{"compound": "Y6As5Bi", "space_group": "C2/m", "system": "(010) slab, 6.2 Å thick layer", "method": "HSE06 hybrid DFT", "density of electronic states g(E) within roughly 0.2 eV on either side of the Fermi level [states/eV per atom]": 0.264}
{"compound": "L21 Co2CrGe", "method": "SCAN+rVV10", "density of electronic states g(E) within roughly 0.4 eV on either side of the Fermi level [states/eV per atom]": 0.449, "near-E_F spin polarization [%]": 86.35, "largest on-site spin moment [Bohr magnetons]": 2.206}
{"compound": "Pt3Ir4Fe2", "space_group": "C2/m", "method": "r2SCAN meta-GGA", "remark": "not the ground state", "magnetization M [Bohr magnetons per atom]": 0.9}
{"compound": "NbLa2NaO6", "space_group": "R3", "system": "neutral point defect Nb_La (site 2 of 2), 30-site supercell", "method": "r2SCAN meta-GGA", "calculated widest gap in the density of states around E_F [eV]": 2.360, "calculated E_gap (HOMO-LUMO) [eV]": 0.858}